Simulation summary

1. BH2OC(CH3)(CHC(CH3)(O)) adsorbed on Ir(211): rev-vdW-DF2 (remark: a bond is so stretched that an adsorbate may be little more than its pieces; some starts fell apart, so it may be short-lived) shortest bond from adsorbate B to surface Ir 2.09 Å, shortest bond from adsorbate H to surface Ir 1.64 Å, shortest bond from adsorbate C to surface Ir 2.13 Å, shortest bond from adsorbate O to surface Ir 2.07 Å, B-H bond length within the adsorbate 1.21 Å, B-O bond length within the adsorbate 1.37 Å